methylated amorphous SiO2 (a model of SiOCH), with 2.8 Si-CH3 and 1.4 OH per nm², carrying the product of O-H* + Ru(PhEt)(Et-chd) → O-Ru(PhEt)(Et-chd·H)*, H2 adsorbed, 1.45 nm² slab cell, gas phase at 10 Pa; transition-state theory on ωB97M-V//r²SCAN+rVV10 (remark: not checked against measurements; one patch of a glass that a learned potential made; the slab may have a lower form); log10 of the fractional coverage of physisorbed or chemisorbed intact molecules in equilibrium with the gas at 250 °C, not counting reactions: -6.7
borophosphosilicate glass (Si₂₈B₆P₄O₇₅, B:P:Si = 3:2:14), one Ne atom; transition-state theory on r²SCAN+rVV10 (remark: not checked against measurements; the glass is a bond-switching model; uncertain by an order of magnitude or more; a real film may be far more permeable; in some cells the top is approximate, as no saddle converged); log10 P (P in mol m⁻¹ s⁻¹ Pa⁻¹, dilute gas, 25 °C, median of 5 cells): -17.4; log10 P (P in mol m⁻¹ s⁻¹ Pa⁻¹, dilute gas, 200 °C, median of 5 cells): -15.9; log10 P (P in mol m⁻¹ s⁻¹ Pa⁻¹, dilute gas, 400 °C, median of 5 cells): -15.2; log10 P (P in mol m⁻¹ s⁻¹ Pa⁻¹, dilute gas, 900 °C, median of 5 cells): -14.4
the reaction MoOCl4* → MoOCl3* + Cl* on Mo(110) precovered with 5.3 NH per nm², 1.12 nm² cell; harmonic transition-state theory on rev-vdW-DF2 (remark: this method missed its lab check on clean surfaces' barriers; the layer rearranges into a higher form than its reference, and a lower one may exist; a pose with a barely broken bond is lower; an adsorbed state may be short-lived; it may split as it lands; no saddle, as the path falls straight to the products; may be too fast, as any rise to the separated fragments isn't counted); log10 of the forward rate constant in s⁻¹ at 200 °C: 12.5; log10 of the forward rate constant in s⁻¹ at 300 °C: 12.4; log10 of the forward rate constant in s⁻¹ at 400 °C: 12.4
zinc-blende InP (F-43m), interstitial Ti; r²SCAN+rVV10 with HSE06 band edges (remark: a lower state may be missing; a further charge may be stable); most positive stable charge: 3 e; lowest thermodynamically stable charge state: 0.00 e
non-crystalline InGaZnO₄ formed by cooling at 270 kelvin per picosecond, In atom (bonded to 5 O; 3.62 Å from the defect) at an O vacancy (charge +2; the missing O was bonded to 1 In, 1 Ga and 1 Zn; nearest metals Ga at 1.7 Å, Zn at 2.4 Å, In at 2.9 Å, Zn at 3.1 Å and In at 3.6 Å); LAK on r²SCAN geometries (remark: such values missed their lab check, which had only other elements; a learned potential made the glass; the structure isn't a minimum in HSE06); C_Q (e²qQ/h) of ¹¹⁵In: 341 MHz
ring-opening of surface-bound cyclo[CCHCHCHCHCH] into CHCHCHCHCCH* on the nitrogen/titanium-terminated (100) facet of TiN; harmonic transition-state theory on optB88-vdW//rev-vdW-DF2 (remark: the same calculation in rev-vdW-DF2 missed its lab check on barriers); log10 of the forward rate constant in s⁻¹ at 200 °C: -14.8; log10 of the forward rate constant in s⁻¹ at 300 °C: -10.0; log10 of the forward rate constant in s⁻¹ at 400 °C: -6.5; log10 of the reverse rate coefficient in s⁻¹ at 300 °C: 6.6
missing O atom near the interface of amorphous SiO₂ with amorphous InGaZnO₄, at a depth of 3.2 Å in amorphous SiO₂ from interface 1, 2-fold coordinated by Si; HSE (remark: one site in one model; one charge is only metastable; includes a wider rearrangement of the stack; not converged with the cell's size; this method missed its lab check); thermodynamic charge-state transition energy (+2/0) measured from the valence band top of amorphous SiO₂: 3.54 eV; EC − Et (+2/0, a-SiO₂): 3.93 eV
Rh(CH₃C(O)CHC(CH₂)O)(C₂H₄)₂(ads) → Rh(C₂H₄)₂(ads) + CH₃C(O)CHC(CH₂)O(ads) on Rh(111); r²SCAN+rVV10//rev-vdW-DF2 (remark: this method puts whole depositions too far uphill; the slab's lower magnetic state isn't used); energy of reaction with all species adsorbed separately: 0.03 eV
amorphous indium gallium zinc oxide with an atomic ratio of In:Ga:Zn = 4:1:1, O atom (bonded to 3 In and 1 Ga at 1.88 to 2.58 Å), quenched structure 3, no defects; r²SCAN (remark: such values missed their lab check; a learned potential made the glass); ¹⁷O QCC (C_Q): -3.59 MHz; asymmetry parameter η of the electric field gradient tensor: 0.38
freestanding 2H-WS₂ (monolayer, 2% biaxial compressive strain) with one S interstitial inside the sheet; HSE (remark: a further charge may be stable); ground-state charge for electron chemical potential at midgap: 0.00 e; stable charge state, max.: 1 e; minimum stable charge state: -1 e
gaseous Mo(NMe2)2, name: bis(dimethylamido)molybdenum; B2GP-PLYP-D3(BJ)//ωB97X-D3(BJ) (remark: not checked against measurements; spin-contaminated); ionization energy without geometry relaxation: 6.68 eV; vertical electron affinity: 0.24 eV; EA_adiab: 0.41 eV; VDE of the anion: 0.41 eV
gaseous Zn(nBu), name: butylzinc; ωB97M-V without VV10//ωB97X-D3(BJ); permanent dipole moment (PDM): 0.57 D
Pt + Pt system (two neutral atoms in free space), lowest-energy state found, with respect to the isolated atoms; scalar-relativistic Hartree-Fock (remark: not checked against measurements); interaction energy at a separation of 1 Å: 330.7 eV; interaction energy at a separation of 1.1 Å: 205.3 eV
4H-carborundum (P6₃mc), B_C, C_k site, net magnetic moment 1 μB when the charge is 0 and 0 μB when it is -1; r²SCAN (remark: such barriers missed their lab check, and real ones can be far lower); classical electron capture barrier at charge 0 from the configuration coordinate diagram: 2.04 eV; hole capture barrier from Marcus theory (initial charge state -1): 0.01 eV
gaseous BiMe, name: methylbismuth; CCSD(T)//ωB97X-D3(BJ); adiabatic IE: 7.46 eV
gas-phase ion-pair formation e⁻ + TaCl3(OEt) → TaCl3⁻ + OEt⁺ (rearranged) + e⁻; r²SCAN-D4//ωB97X-D3(BJ) (remark: not checked against measurements; a ground state's spin is unsure); thermodynamic energy threshold E_thr at 0 K: 9.60 eV
gas-phase dissociation Si(NHMe) → Si + NHMe; B2GP-PLYP-D3(BJ)//ωB97X-D3(BJ) (remark: not checked against measurements); ΔE_diss(0 K): 4.15 eV
pre-reactive complex for Si(OCH₃)₃(CH₂CH₂CH₃) + cyclo-(OSiH₂OSiH₂OSiH₂OSiH₂) → Si(OCH₃)₂(CH₂CH₂CH₃)(OSiH₂OSiH₂OSiH₂OSiH₂OCH₃) (gas phase), singlet; second reactant: a molecular model of a siloxane ring of four Si; surface modeled: silica; PW6B95-D3(BJ)//ωB97X-D3(BJ) (remark: not checked against measurements); H − H(separated reactants) at 298 K: -49.5 kJ/mol
antipolar orthorhombic Pbca HfO₂, on a (111) polar-phase template at -2% epitaxial strain, each phase in its own minimum-energy orientation; r²SCAN+rVV10; ECN(Hf): 6.8; mean bond length around Hf: 2.120 Å; ECN(O): 3.4; mean bond length around O: 2.118 Å
initially bare rutile TiO₂(110) surface at HCl coverage of 5.2 nm⁻², removal of one surface atom as H2O(g), surface unit cell of 1.15 nm²; RPBE//r²SCAN+rVV10 (remark: not checked against measurements; a rebuilt layer, which a real surface needn't reach; an upper bound; sensitive to the slab's thickness); removal energy at the easiest site found, with any ligands taken from the surface: 0.32 eV
amorphous In-Ga-Zn oxide (In:Ga:Zn = 3:1:1), O atom (bonded to 3 In and 1 Ga; 3.29 Å from the defect) at an O vacancy holding one H (charge +1; as H on metal; the missing O was bonded to 2 In and 2 Zn; nearest metals Zn at 2.0 Å, In at 2.1 Å, In at 2.4 Å, Zn at 2.6 Å and Zn at 3.1 Å); HSE06 on r²SCAN geometries (remark: such values missed their lab check; a learned potential made the glass; the sign means little, as η is near 1); ¹⁷O QCC (C_Q): -1.42 MHz
amorphous Al2O3 with 7.2 OH per nm², reaction O-[C3H9Si]* + Mo(MeCp)(CO)2(NO) → O-Mo(CO)2(NO)* + [C3H9Si]MeCp (Mo(MeCp)(CO)2(NO) = dicarbonyl(methylcyclopentadienyl)(nitrosyl)molybdenum) at a full inhibitor layer of (dimethylamino)trimethylsilane (bound by SiMe3(NMe2) + H* → SiC3H9* + C2H7N; 2.7 per nm²), less one molecule per cell,, 1.11 nm² cell, gas at 10 Pa; transition-state theory on ωB97M-V//r²SCAN+rVV10 (remark: not checked against measurements; one patch of a glass that a learned potential made; the slab has a lower form; with estimated vibrations); log10 k_fwd (k_fwd in s⁻¹, adsorbed reactant) at 250 °C: -21.5
bare monoclinic ZrO2(-111), F atom (in F5W; bonded to W; 2.6 Å above the adsorbate-free surface's top heavy atom; one of 2 alike) of reacted WF6 (split into F5W (on O and Zr) and F (on Zr)), coverage 0.75 per nm²; PBEsol ΔSCF on r²SCAN+rVV10 geometries (remark: its lab check passed, but had no case like this; other products may be lower); EB(F 1s) (adsorbate-free surface E_vac = 0, calibrated to one experimental line): 689.75 eV
HN(CH₃)₂* dissociation to N(CH₃)₂* + H* over Si-terminated TiSi(210) (lattice constants b < c < a); harmonic transition-state theory on rev-vdW-DF2 (remark: this method missed its lab check on barriers); log10 of the forward rate constant in s⁻¹ at 200 °C: 4.0; log10 of the forward rate constant in s⁻¹ at 300 °C: 5.8; log10 of the forward rate constant in s⁻¹ at 400 °C: 7.0; log10 of the reverse rate coefficient in s⁻¹ per surface site at 300 °C, for unit coverages of the reacting species: 7.6; log10 of the reactive sticking probability at 300 °C: -0.1